DFT results

V2ReRu [Fm-3m]; PBEsol (remark: doubtful); mean Fermi velocity: 3.088 10⁵ m/s
GdYTe2 [P-6m2], +2.4% (11-20) biaxial strain; PBEsol; mean Fermi velocity: 1.544 10⁵ m/s; largest spin moment on one atom: 6.988 μB; energy relative to the unstrained cell: 12.54 meV/atom; mean in-plane stress, positive in tension: 2.885 GPa
NiCu [P-6m2]; PBEsol; mean Fermi velocity: 3.442 10⁵ m/s; Drude plasma energy (mean over directions): 5.459 eV; Drude plasma energy (in the basal plane): 5.847 eV; Drude plasma energy (along c): 4.587 eV; resistivity times mean free path, ρλ (mean over directions): 6.763 10⁻¹⁶ Ω m²; resistivity times mean free path, ρλ (in the basal plane): 5.731 10⁻¹⁶ Ω m²
WNb2 [P-3m1], +1% biaxial strain in the (0001) plane; r2SCAN (remark: doubtful); mean Fermi velocity: 4.897 10⁵ m/s